First-principles data

## PdSi (palladium monosilicide) (Pnma), free-standing [001] NW (diameter 0.61 nm), 12-atom Pd₆Si₆ repeat unit
r²SCAN results
N(EF): 0.620 states/(eV atom)

## ZrSi₂ (zirconium disilicide) (Cmcm), free-standing (010) slab, 3.96 nm thick,, slab of 26 atomic layers cleaved to leave Si 2.14 Å above the underlying Zr plane on each face
PBEsol + non-self-consistent spin-orbit coupling on rescaled r²SCAN geometries results
N(EF): 0.323 states/(eV atom)

## Ni (Fm-3m), free-standing 0.59 nm diameter [100] nanowire, 9 atoms per repeat
PBEsol results
N(EF): 2.45 states/(eV atom)

## CoSi (cobalt monosilicide) (P2₁3), boron atoms randomly occupying silicon lattice sites, starting from ferromagnetic order, with defects on 12% of silicon positions, or 6.2 out of 100 sites in the crystal
PBEsol results
N(EF): 0.58 states/(eV atom)

## Al₃Zr (zirconium trialuminide) (I4/mmm), free-standing [110] NW (diameter 0.96 nm), D023, Al₁₈Zr₆ per 24-atom repeat
PBEsol on rescaled r²SCAN geometries results
remark: functionals differ widely on its moments
N(EF): 0.907 states/(eV atom)

## amorphous Ti₇₂N₁₈O₁₀ (a-Ti₇₂N₁₈O₁₀), liquid-quenched
LDA on PBEsol geometries results
remark: a learned potential made the glass
DOS at the Fermi level: 0.88 states/(eV atom)

## Ir (iridium) (Fm3̄m), indium atoms randomly occupying iridium lattice sites, 2.9 defects per 100 lattice sites
r²SCAN on PBEsol geometries results
N(EF): 0.85 states/(eV atom)

## NiAl (nickel monoaluminide) (Pm3̄m), hafnium atoms randomly occupying aluminum lattice sites, c = 11.8/100 per lattice site, or 24% relative to Al sites only
r²SCAN on PBEsol geometries results
remark: not fully relaxed
N(EF): 0.44 states/(eV atom)

## Al (Fm-3m), randomly placed Nb atoms on Al sites, 2.9 per 100 lattice sites
PBEsol results
N(EF): 0.41 states/(eV atom)

## Co (cobalt) (Fm3̄m), free-standing (111) slab, 3 nm thick,, 15-layer slab
RPBE on rescaled PBEsol geometries results
N(EF): 1.18 states/(eV atom)

## Nb (niobium) (Im3̄m), free-standing [100] NW (diameter 2.05 nm), 60 atoms per unit cell
RPBE on rescaled r²SCAN geometries results
N(EF): 1.24 states/(eV atom)

## Al₃Os₂ (I4/mmm), free-standing (001) slab, 1.42 nm thick,, slab of 10 atomic layers cleaved to leave Al 1.26 Å above the underlying Os plane on each face
PBEsol + non-self-consistent spin-orbit coupling on rescaled r²SCAN geometries results
N(EF): 0.260 states/(eV atom)